First-principles data

Formula  Symmetry  System  Method  Result
In2GaAs3  Cm  neutral As-on-Ga antisite, under -1% of biaxial strain in the (001) plane, 30-atom cell  GGA-PBE  computed maximum gap around the Fermi energy 0.419 eV; computed electronic gap between occupied and empty levels 0.419 eV
PdNiSi₂  -  thin (010)-oriented layer, around 12 Å in thickness, indices relative to the ordered structure's axes  GGA-PBEsol  workfunction 4.37 eV
MgZnSiO₄  I2₁2₁2₁  neutral V_Si center, supercell size: 28 atoms, reference: pure elements  SevenNet-l3i5 (machine-learned potential)  defect formation enthalpy ΔHf 14.22 eV
ordered W₀.₅Mo₀.₅S₀.₅Se₁.₅  Pmn2₁  2D sheet, 1 monolayer  r2SCAN+D3(BJ)  energy of cleavage 0.45 J/m^2